triclinic C12H16Cl2AuN4O8 (space group P-1) was studied in r2SCAN+D3(BJ), where its heat of formation equals -0.12 eV atom⁻¹.

Within r2SCAN-L, tetragonal CGaSc2Y (space group P4/mmm) is found to have a heat of formation of -0.69 eV atom⁻¹.